The (100) facet of tetragonal AuCuCs2I6 (I4/mmm) (4.0 Å thin film) was studied in r2SCAN, where its specific surface energy equals 0.1 J m⁻².
Within MS0, the (110) surface of Mg5Hf3 (P4/mmm) (6.6 Å film) (remark: doubtful: it includes the strain energy of another functional's geometry) is found to have a specific surface energy of 1.2 J m⁻².
Within r2SCAN, the (100) facet of tetragonal AgKSe (P4/nmm) (8.9 Å thin film) is found to have a specific surface energy of 0.4 J m⁻².
Within r2SCAN, the (010) facet of monoclinic Al6MoNb (C2/m) (9.7 Å thin film) is found to have a specific surface energy of 1.9 J m⁻².
The (10-11) surface of ZrTa2Ir2Ga2 (R-3m) (11.1 Å film) was studied in r2SCAN, where its specific surface energy equals 2.3 J m⁻².
The (100) facet of orthorhombic HgBeS2 (Pmn21) (3.7 Å thin film) was studied in LDA (remark: doubtful: it includes the strain energy of another functional's geometry), where its specific surface energy equals 0.5 J m⁻².
The (100) facet of monoclinic AlAu8 (C2/m) (13.2 Å thin film) was studied in r2SCAN, where its specific surface energy equals 1.1 J m⁻².
Within PET-OMAD-S (machine-learned potential), the (101) surface of Nb5IrRh4 (P4/mmm) (5.6 Å film) is found to have a specific surface energy of 2.6 J m⁻².
The (11-20) facet of trigonal CuPd2Mg6 (P-3m1) (6.9 Å thin film) was studied in r2SCAN, where its specific surface energy equals 0.9 J m⁻².
The (110) facet of tetragonal Ag2PdY3 (P4/mmm) (7.5 Å thin film) was studied in HSE06 (remark: doubtful: it includes the strain energy of another functional's geometry), where its specific surface energy equals 1.0 J m⁻².
The (001) facet of orthorhombic CdTe (Pbca) (8.0 Å thin film) was studied in r2SCAN, where its specific surface energy equals 0.3 J m⁻².
Within r2SCAN, the (100) facet of tetragonal Zn3Pt (I4/mmm) (5.7 Å thin film) is found to have a specific surface energy of 1.3 J m⁻².
The (001) facet of monoclinic Co2Sc5 (C2/c) (6.3 Å thin film) was studied in HSE06 (remark: doubtful: it includes the strain energy of another functional's geometry), where its specific surface energy equals 1.4 J m⁻².
Within r2SCAN, the (100) facet of orthorhombic Zn3STe2 (Imm2) (12.4 Å thin film) is found to have a specific surface energy of 0.3 J m⁻².
The (110) facet of monoclinic OsK2Br6 (C2/m) (11.7 Å thin film) was studied in mBEEF (remark: doubtful: it includes the strain energy of another functional's geometry), where its specific surface energy equals 0.1 J m⁻².
Within EAM (force field), the (001) surface of WPd12 (Im-3) (11.0 Å film) is found to have a specific surface energy of 1.8 J m⁻².
Within PBEsol+D3, the (010) facet of orthorhombic Mg2SrO3 (Immm) (4.1 Å thin film) (remark: doubtful: it includes the strain energy of another functional's geometry) is found to have a specific surface energy of 1.3 J m⁻².
Within BEEF-vdW, the (100) facet of triclinic KHSe3 (P-1) (12.6 Å thin film) (remark: doubtful: it includes the strain energy of another functional's geometry) is found to have a specific surface energy of 0.2 J m⁻².
The (010) facet of monoclinic Sn2SrCs2Se4 (C2/m) (8.5 Å thin film) was studied in HSE06 (remark: doubtful: the cells may differ in a second way, such as a distortion that only some of them made, so their differences needn't come from the stated change), where its specific surface energy equals 0.2 J m⁻².
Within PBEsol, the (100) surface of WPtNi (I4mm) (4.1 Å film) is found to have a specific surface energy of 3.0 J m⁻².
The (110) facet of B2 CuGd (9.7 Å thin film) was studied in PET-OMat-S (machine-learned potential), where its specific surface energy equals 0.7 J m⁻².
Within HSE06, the (110) facet of tetragonal Nb3Ti4 (I4/mmm) (6.9 Å thin film) (remark: doubtful: it includes the strain energy of another functional's geometry) is found to have a specific surface energy of 2.1 J m⁻².
The (0001) facet of rhombohedral Pd (R-3m) (20.4 Å thin film) was studied in WC (remark: doubtful: it includes the strain energy of another functional's geometry), where its specific surface energy equals 1.6 J m⁻². As measured, Pd (fcc, Fm-3m) has a mean surface energy of 2.1 J/m².
The (100) surface of MnZn2N3 (Cmc21) (9.4 Å film) was studied in r2SCAN+rVV10 (remark: not the ground state; doubtful: it includes the strain energy of another functional's geometry), where its specific surface energy equals 1.4 J m⁻².